Calculated properties

RPBE-D3(0) on r²SCAN+rVV10 geometries gives an isolated N atom on unsupported monolayer WS<sub>2</sub> (1H phase) with one upper-surface S vacancy (where it lands from above) a net spin moment of 1 μB.

DFT-HSE06 gives Ta on W's site in free-standing monolayer WS2 (2H) under 2% biaxial tension (remark: such sites, shapes and spins missed their lab check) a net spin moment (charge -1) of 0.0 μB, a distance from the Ta atom to its nearest neighbour, S (charge -1) of 2.45 Å and a Bader charge of the Ta atom (charge -1) of 1.88 e.

DFT-HSE06 predicts that V_Al near the interface of coherently strained Al<sub>0.5</sub>Ga<sub>0.5</sub>N on GaN(0001) (3.5 Å into the Al0.5Ga0.5N from interface 2, the N face, (000-1), of GaN against Al0.5Ga0.5N, at a site bonded to 4 N) (remark: one site in one model; the defect moves or rebonds away from this site) has a net spin moment (charge state +4) of 1 μB, a shortest distance across the vacancy, N-N (charge state +4) of 1.26 Å and a largest Hirshfeld spin of one atom, on N (charge state +4) of 0.75 μB.

DFT-HSE06 gives C on Si's site with added H near the interface of nitrided SiO2 on 4H-SiC(11-20) (0.9 Å into the 4H-SiC from interface 1) (remark: one site in one model; the passivant doesn't stay bonded at the defect) a net spin moment (charge state 0) of 1 μB and a largest Hirshfeld spin of one atom, on C (charge state 0) of 0.52 μB.

DFT-HSE06 gives In_P close to the Al<sub>2</sub>O<sub>3</sub>–InP(001) interface, InP In-terminated (1.1 Å into the InP from interface 2, the lower cation-terminated (001) face of InP against Al2O3, at a site bonded to 4 In) (remark: one site in one model) a net spin moment (charge state +4) of 0.00 μB, a length of the In atom's shortest bond, to O (charge state +4) of 2.114 Å and an intrinsic atomic orbital (IAO) charge of the In atom (charge state +4) of 0.67 e.

DFT-HSE06 gives In_As close to the HfO<sub>2</sub>–InAs(001) interface, InAs In-terminated (8.2 Å into the InAs from interface 1, the upper cation-terminated (001) face of InAs against HfO2, at a site bonded to 4 In) (remark: one site in one model) a net spin moment (charge state +2) of 0.00 μB, a length of the In atom's shortest bond, to In (charge state +2) of 2.758 Å and an intrinsic atomic orbital (IAO) charge of the In atom (charge state +2) of 0.12 e.

DFT-HSE06 gives O-deficient site (V_O) with added N close to the a-SiO<sub>2</sub>/a-InGaZnO<sub>4</sub> interface (3.1 Å into the amorphous InGaZnO4 from interface 2) (remark: one site in one model) a net spin moment (charge state +1) of 0.00 μB, a length of the N atom's shortest bond, to O (charge state +1) of 1.528 Å and an intrinsic atomic orbital (IAO) charge of the N atom (charge state +1) of -0.74 e.

DFT-HSE06 gives interstitial H near the interface of nitrided SiO2 on Si0.75Ge0.25(110) strained to Si (5.1 Å into the amorphous SiO2 from interface 2, bonded to 1 O at charge +1, bonded to 1 Si at charge -1) (remark: one site in one model; its depth differs with its charge) a net spin moment (charge state -1) of 0.00 μB, a length of the H atom's shortest bond, to Si (charge state -1) of 1.482 Å and an intrinsic atomic orbital (IAO) charge of the H atom (charge state -1) of -0.21 e.

HSE06+D3(BJ) predicts that an interstitial O defect in the near-interface region of an amorphous SiO<sub>2</sub>/monolayer MoS<sub>2</sub> stack (0.1 Å into the monolayer MoS2 from interface 1, bonded to 1 S at charge 0, bonded to 1 S at charge -2) (remark: one site in one model) has a net spin moment (charge state 0) of 0.00 μB, a length of the O atom's shortest bond, to S (charge state 0) of 1.477 Å and an intrinsic atomic orbital (IAO) charge of the O atom (charge state 0) of -0.86 e.

DFT-HSE06 predicts that substitutional indium (In_Hf) near the interface in an amorphous HfO<sub>2</sub>-on-InGaZn<sub>4</sub>O<sub>7</sub> stack, both layers amorphous (6.0 Å into the amorphous HfO2 from interface 2, at a site bonded to 6 O) (remark: one site in one model) has a net spin moment (charge state -1) of 0.00 μB, a length of the In atom's shortest bond, to O (charge state -1) of 2.025 Å and an intrinsic atomic orbital (IAO) charge of the In atom (charge state -1) of 1.17 e.

DFT-HSE06 predicts that an O interstitial near the HfO<sub>2</sub>/GaN(0001) interface (1.0 Å into the amorphous HfO2 from interface 1, the Ga face, (0001), of GaN against HfO2, bonded to 2 Ga + 1 N at charge +2, bonded to 1 Ga + 2 Hf at charge -2) (remark: one site in one model; its depth differs with its charge) has a net spin moment (charge state +2) of 2 μB, a length of the O atom's shortest bond, to N (charge state +2) of 1.239 Å, an intrinsic atomic orbital (IAO) charge of the O atom (charge state +2) of -0.19 e and a largest Hirshfeld spin of one atom, on N (charge state +2) of 1.01 μB.

DFT-HSE06 gives interstitial O near the interface of amorphous HfO2 on amorphous InGa3Zn2O8 (3.1 Å into the amorphous HfO2 from interface 1, bonded to 1 Hf + 2 O at charge +2, bonded to 4 Hf at charge -2) (remark: one site in one model; the defect moves or rebonds away from this site) a net spin moment (charge state +1) of 1 μB, a length of the O atom's shortest bond, to Hf (charge state +1) of 1.938 Å, an intrinsic atomic orbital (IAO) charge of the O atom (charge state +1) of -0.76 e and a largest Hirshfeld spin of one atom, on O (charge state +1) of 0.57 μB.

DFT-HSE06 predicts that an O vacancy near the interface of Si2N2O on Si(001) (2.7 Å into the amorphous Si2N2O from interface 1, at a site bonded to 2 Si) (remark: one site in one model; the defect moves or rebonds away from this site) has a net spin moment (charge state 0) of 0.00 μB and a shortest distance across the vacancy, Si-Si (charge state 0) of 2.41 Å.

DFT-HSE06 predicts that interstitial H near the interfaces of the ZrO<sub>2</sub>/SiO<sub>2</sub>/Si(001) structure (2.0 Å into the amorphous ZrO2 from interface 3, the second interface of SiO2 with ZrO2, bonded to 1 O at charge +1, bonded to 2 Zr at charge -1) (remark: one site in one model) has a net spin moment (charge state +1) of 0.00 μB, a length of the H atom's shortest bond, to O (charge state +1) of 0.996 Å and an intrinsic atomic orbital (IAO) charge of the H atom (charge state +1) of 0.36 e.

DFT-HSE06 predicts that interstitial O near the interfaces of the HfO<sub>2</sub>/SiO<sub>2</sub>/Si(110) structure (1.1 Å into the amorphous SiO2 from interface 1, the upper (110) face of Si against SiO2, bonded to 2 Si at charge 0, bonded to 2 Si at charge -2) (remark: one site in one model; its rebonding leaves an atom further out short of a bond) has a net spin moment (charge state -2) of 0.00 μB, a length of the O atom's shortest bond, to Si (charge state -2) of 1.663 Å and an intrinsic atomic orbital (IAO) charge of the O atom (charge state -2) of -0.95 e.

DFT-HSE06 predicts that a near-interface Ge vacancy in SiO<sub>2</sub>/Ge(001) (4.9 Å into the Ge from interface 1, at a site bonded to 4 Ge) (remark: one site in one model) has a net spin moment (charge state -2) of 0.00 μB and a shortest distance across the vacancy, Ge-Ge (charge state -2) of 3.08 Å.